Simulation summary

compound & case & functional & remark & result \\
\hline
hydrogen-passivated Si(100)-2×1 surface with a single H on every dimer atom & Si atom (in SiH2; bonded to 2 H, and to 2 Si of the surface) of reacted SiH2 (inserted into a surface Si-Si bond), 0.85 nm⁻² coverage & HSE06 ΔSCF on r2SCAN+rVV10 geometries & its lab check passed, but had no case like this; other products may be lower & Si 2p3/2 BE (vs. E$_{vac}$ of the adsorbate-free surface, one-point calibration to experiment) 104.47 eV; Si 2p3/2 core-level shift with respect to the substrate line 0.56 eV \\
α-cristobalite SiO2(101) with 4.9 single silanols per nm² & Si atom (in C2H7O2Si; bonded to O and 2 C, and to O of the surface) of the adsorbed product of the step O-SiMe2(NMe2)* + H2O2 → O-SiMe2(OOH)* + HNMe2 (earlier: SiMe2(NMe2)2 binds at O-H and loses NMe2 as HNMe2), coverage 0.61 per nm² & HSE06 ΔSCF on r2SCAN+rVV10 geometries & its lab check passed, but had no case like this; the product may have lower forms & Si 2p3/2 BE (vs. E$_{vac}$ of the adsorbate-free surface, one-point calibration to experiment) 107.31 eV; Si 2p3/2 core-level shift with respect to the substrate line -1.38 eV \\
clean CoSi$_2$(111) with the surface stacking sequence Si/Co/Si & surface Si atom (bonded to 3 Co and 2 Si, and to Cl and Hf of the adsorbate; 0.1 Å below the adsorbate-free surface's top heavy atom; one of 2 alike) beside reacted HfCl4 (split into Cl3Hf (on Co and Si) and Cl (on Co and Si)), 0.91 nm⁻² coverage & r2SCAN ΔSCF on r2SCAN+rVV10 geometries & its lab check passed, but had no case like this; other products may be lower & binding energy of the Si 2p3/2 photoemission line (zero at the Fermi level, calibrated using one measured line) 99.47 eV; Si 2p3/2 core-level shift with respect to the substrate line 0.08 eV; initial-state contribution to the Si 2p3/2 core-level shift relative to the substrate peak 0.15 eV; final-state component of the Si 2p3/2 CLS (referenced to the substrate line) -0.07 eV \\